Computed values

| Formula | Space group | Case | Functional | Remark | Specific surface energy [J m-2] | experiment |
|---|---|---|---|---|---|---|
| InP | P42/mnm | (100) surface, 14.3 Å film | GGA-PBEsol | - | 0.45 | InP (F-43m): surface energy 0.86 J/m² ((110) face, fracture surface energy) |
| PtCu₂ | P-3m1, No. 164 | (11-20) surface plane, 5.3 Å slab | r²SCAN | - | 1.93 | - |
| BaAg3Sb2 | C2/m | (110) surface, 4.4 Å film | r2SCAN+SOC | doubtful: it includes the strain energy of another functional's geometry | 0.59 | - |
| ZrMoGe | Pnma, No. 62 | (001) surface plane, 16.6 Å slab | HSE12s | doubtful: it includes the strain energy of another functional's geometry | 2.49 | - |